Computed values

[r²SCAN+rVV10] hydrogenated amorphous SiCN with 39 atomic percent hydrogen (simulated as Si36N22C28H54), reaction Si-CH3 + H2 → Si-H + CH4 of one molecule with one Si-CH3 bond, for cleavage of one typical Si–C bond of length 1.88 Å, Si center bound to 4 C, departing C bound to 3 H and 1 Si, angles at C of 107°, 113° and 115° to the bond (remark: this method missed its lab check on reaction energies; the glass is a bond-switching model): free energy change of the reaction at 25 °C with the by-product evolved as gas and every gaseous species at 1 bar = -0.14 eV, free energy change of the reaction at 400 °C with the by-product evolved as gas and every gaseous species at 1 bar = -0.20 eV, free energy change of the reaction at 900 °C with the by-product evolved as gas and every gaseous species at 1 bar = -0.21 eV
[r²SCAN+rVV10] glassy MgSiO3, reaction Mg-O + HF → Mg-F + H-O of one molecule with one Mg-O bond, a single bond of length 2.03 Å selected for low TS energy, target Mg bound to 5 O, departing O bound to 1 Si plus 2 Mg at 132° and 134° from the bond (remark: this method missed its lab check on reaction energies; a learned potential made the glass; other bonds change too; the search is unsure in glasses with a metal; the molecule falls apart with no barrier; the attacked bond doesn't fully break): Gibbs free energy of reaction at 25 °C with each gas at 1 bar = -0.88 eV, Gibbs free energy of reaction at 400 °C with each gas at 1 bar = -0.29 eV, Gibbs free energy of reaction at 900 °C with each gas at 1 bar = 0.49 eV
[r²SCAN+rVV10] non-crystalline SiO2 with 1 mol of OH per 6 mol of Si (simulation cell Si36O75H6), reaction Si-OH + NH3 → Si-NH2 + H2O of one molecule with one Si-OH bond, at a representative 1.61 Å Si–O bond, with the attacked Si coordinated by 4 O, and the leaving O by 1 H and 1 Si at 119° to that bond (remark: this method missed its lab check on reaction energies; the glass is a bond-switching model): free energy change of the reaction at 25 °C with the by-product evolved as gas and every gaseous species at 1 bar = 0.41 eV, free energy change of the reaction at 400 °C with the by-product evolved as gas and every gaseous species at 1 bar = 0.38 eV, free energy change of the reaction at 900 °C with the by-product evolved as gas and every gaseous species at 1 bar = 0.33 eV
[r²SCAN+rVV10] H-free a-SiO_xC_y with 9 at.% C (cell composition Si42C10O64), reaction Si-C + NH3 → Si-NH2 + H-C of one molecule with one Si-C bond, single site chosen for low TS energy, bond length: 1.94 Å, attacked Si coordination: 3 O + 1 C, leaving C coordination: 4 Si, angles to the bond at that C: 106°, 110°, 114° (remark: this method missed its lab check on reaction energies; the glass is a bond-switching model): Gibbs free energy of reaction at 25 °C with each gas at 1 bar = -0.18 eV, Gibbs free energy of reaction at 400 °C with each gas at 1 bar = 0.44 eV, Gibbs free energy of reaction at 900 °C with each gas at 1 bar = 1.23 eV
[r²SCAN+rVV10] a-SiC:H (42 at.% H, Si40C44H60), reaction Si-Si + HCl → Si-Cl + H-Si of one molecule with one Si-Si bond, one 2.4 Å bond screened for low saddle-point energy, nearest neighbours 3 C plus 1 Si for the attacked Si and 3 C plus 1 Si for the leaving Si, whose remaining bonds lie 96°, 101° and 118° from this one (remark: this method missed its lab check on reaction energies; the glass is a bond-switching model; other bonds change too): Gibbs free energy of reaction at 25 °C with each gas at 1 bar = 0.16 eV, Gibbs free energy of reaction at 400 °C with each gas at 1 bar = 0.74 eV, Gibbs free energy of reaction at 900 °C with each gas at 1 bar = 1.48 eV
[r²SCAN+rVV10] Si27C18O45H54 model of organosilicate glass (SiCOH) with a methyl-to-silicon ratio of 2:3, reaction Si-CH3 + HCl → Si-Cl + CH4 of one molecule with one Si-CH3 bond, one bond selected for low E_TS, r = 1.83 Å, θ(Si–C–X) = 111°/111°/111°, nearest neighbors of attacked Si: 3 O and 1 C, of leaving C: 3 H and 1 Si (remark: this method missed its lab check on reaction energies; the glass is a bond-switching model): free energy change of the reaction at 25 °C with the by-product evolved as gas and every gaseous species at 1 bar = -0.84 eV, free energy change of the reaction at 400 °C with the by-product evolved as gas and every gaseous species at 1 bar = -0.77 eV, free energy change of the reaction at 900 °C with the by-product evolved as gas and every gaseous species at 1 bar = -0.64 eV
[r²SCAN+rVV10] glassy Si2N2O, reaction Si-O + HCl → Si-Cl + H-O of one molecule with one Si-O bond, one 1.63 Å bond screened for low saddle-point and product energies, nearest neighbours 3 O plus 1 N for the attacked Si and 2 Si for the leaving O, whose bond angle is 120° (remark: this method missed its lab check on reaction energies; a learned potential made the glass; the attacked bond doesn't fully break): Gibbs free energy of reaction at 25 °C with each gas at 1 bar = 0.27 eV, Gibbs free energy of reaction at 400 °C with each gas at 1 bar = 0.88 eV, Gibbs free energy of reaction at 900 °C with each gas at 1 bar = 1.66 eV
[r²SCAN+rVV10] hydrogenated amorphous silicon carbonitride (SiCN:H) with 21% H (modelled as Si46N32C26H28), reaction Si-N + HF → Si-F + H-N of one molecule with one Si-N bond, at one 1.73 Å bond picked as typical, with the attacked Si bonded to 2 N and 2 C, and the leaving N to 3 Si at angles of 121° and 122° to the bond (remark: this method missed its lab check on reaction energies; the glass is a bond-switching model; this glass's gap and easiest reactions may be those of defects; the attacked bond doesn't fully break): Gibbs free energy of reaction at 25 °C with each gas at 1 bar = 1.29 eV, Gibbs free energy of reaction at 400 °C with each gas at 1 bar = 1.87 eV, Gibbs free energy of reaction at 900 °C with each gas at 1 bar = 2.63 eV
[r²SCAN+rVV10] phosphorus-doped oxide (PSG) with 1 P per 8 Si (Si32P4O74 cell), reaction P=O + HF → P(F)-OH of one molecule with one P=O bond, at an individual P=O group chosen for a low-lying transition state, bond distance 1.45 Å, target P bearing 4 O, the group's O linked to 1 P (remark: this method missed its lab check on reaction energies; the glass is a bond-switching model): Gibbs free energy of reaction at 25 °C with each gas at 1 bar = 0.27 eV, Gibbs free energy of reaction at 400 °C with each gas at 1 bar = 0.86 eV, Gibbs free energy of reaction at 900 °C with each gas at 1 bar = 1.63 eV
[r²SCAN+rVV10] silicon-rich hydrogenated amorphous silicon nitride (SiN:H) with 13% H (modelled as Si52N56H16), reaction Si-N + HF → Si-F + H-N of one molecule with one Si-N bond, at one 1.75 Å bond picked as typical, with the attacked Si bonded to 4 N, and the leaving N to 3 Si at angles of 118° and 127° to the bond (remark: this method missed its lab check on reaction energies; the glass is a bond-switching model; the attacked bond doesn't fully break): Gibbs free energy of reaction at 25 °C with each gas at 1 bar = 1.18 eV, Gibbs free energy of reaction at 400 °C with each gas at 1 bar = 1.78 eV, Gibbs free energy of reaction at 900 °C with each gas at 1 bar = 2.55 eV
[r²SCAN+rVV10] bond-switch-generated a-SiO2 of normal density, reaction Si-O + H2O → Si-OH + H-O of one molecule with one Si-O bond, one scissile bond of 1.63 Å selected for a low-lying transition state, with 4 O around the target Si and 2 Si around the leaving O, whose other bond is at 130° to it (remark: this method missed its lab check on reaction energies; the glass is a bond-switching model): Gibbs free energy of reaction at 25 °C with each gas at 1 bar = 0.09 eV, Gibbs free energy of reaction at 400 °C with each gas at 1 bar = 0.70 eV, Gibbs free energy of reaction at 900 °C with each gas at 1 bar = 1.48 eV
[r²SCAN+rVV10] glassy TiSi2O6, reaction Ti-O + H2O → Ti-OH + H-O of one molecule with one Ti-O bond, at a representative 1.81 Å Ti–O bond, with the attacked Ti coordinated by 4 O, and the leaving O by 1 Si and 1 Ti at 155° to that bond (remark: this method missed its lab check on reaction energies; a learned potential made the glass; the search is unsure in glasses with a metal; the attacked bond doesn't fully break): Gibbs free energy of reaction at 25 °C with each gas at 1 bar = 0.56 eV, Gibbs free energy of reaction at 400 °C with each gas at 1 bar = 1.14 eV, Gibbs free energy of reaction at 900 °C with each gas at 1 bar = 1.88 eV
[r²SCAN+rVV10] organosilicate glass (SiCOH) with 25% of its bridges as Si-CH2-Si (Si32C16O48H32 model), reaction Si-O + H2 → Si-H + H-O of one molecule with one Si-O bond, a single 1.62 Å bond, picked for its low product energy, between the attacked Si (bound to 4 O) and the leaving O (bound to 2 Si, bond angle 162°) (remark: this method missed its lab check on reaction energies; the glass is a bond-switching model): Gibbs free energy of reaction at 25 °C with each gas at 1 bar = 1.37 eV, Gibbs free energy of reaction at 400 °C with each gas at 1 bar = 1.85 eV, Gibbs free energy of reaction at 900 °C with each gas at 1 bar = 2.49 eV
[r²SCAN+rVV10] a-SiN:H with 20 at.% H (Si44N62H26 model), reaction Si-N + NH3 → Si-NH2 + H-N of one molecule with one Si-N bond, representative scissile bond of 1.75 Å, attacked Si center 4-fold coordinated by N, departing N 3-fold by Si, angled 116° and 125° from that bond (remark: this method missed its lab check on reaction energies; the glass is a bond-switching model; the attacked bond doesn't fully break): Gibbs free energy of reaction at 25 °C with each gas at 1 bar = 2.54 eV, Gibbs free energy of reaction at 400 °C with each gas at 1 bar = 3.20 eV, Gibbs free energy of reaction at 900 °C with each gas at 1 bar = 4.03 eV
[r²SCAN+rVV10] glassy Y2Si2O7, reaction Y-O + H2O → Y-OH + H-O of one molecule with one Y-O bond, for a single typical 2.37 Å bond, target Y 7-fold coordinated by O, leaving O attached to 1 Si and 2 Y at 87° and 129° to the bond (remark: this method missed its lab check on reaction energies; a learned potential made the glass; other bonds change too; the search is unsure in glasses with a metal; the attacked bond doesn't fully break): Gibbs free energy of reaction at 25 °C with each gas at 1 bar = 0.51 eV, Gibbs free energy of reaction at 400 °C with each gas at 1 bar = 1.16 eV, Gibbs free energy of reaction at 900 °C with each gas at 1 bar = 1.99 eV
[r²SCAN+rVV10] amorphous organosilicate dielectric (SiCOH) containing one -CH3 group per silicon atom (simulated as Si22C22O33H66), reaction Si-O + HF → Si-F + H-O of one molecule with one Si-O bond, one bond chosen for a low TS, 1.64 Å long, coordination 2 O + 2 C at the attacked Si and 2 Si at the leaving O, angle at that O 137° (remark: this method missed its lab check on reaction energies; the glass is a bond-switching model): Gibbs free energy of reaction at 25 °C with each gas at 1 bar = 0.20 eV, Gibbs free energy of reaction at 400 °C with each gas at 1 bar = 0.75 eV, Gibbs free energy of reaction at 900 °C with each gas at 1 bar = 1.44 eV